{"compound": "Mo₂Zn₃N₄", "space_group": "P6₃mc, no. 186", "method": "r2SCAN", "calculated band gap [eV]": 0.0}
{"compound": "SnAlF₇", "space_group": "C222₁, no. 20", "method": "r2SCAN", "total magnetic moment per atom [μB/atom]": 0.0}
{"compound": "MnNiS₂", "space_group": "Pnnm, no. 58", "method": "r2SCAN+rVV10", "total magnetic moment per atom [μB/atom]": 0.0}
{"compound": "LiCu3Ga4S8", "space_group": "P-4", "system": "(102) surface", "method": "r2SCAN", "surface energy per unit area [J/m^2]": 0.6}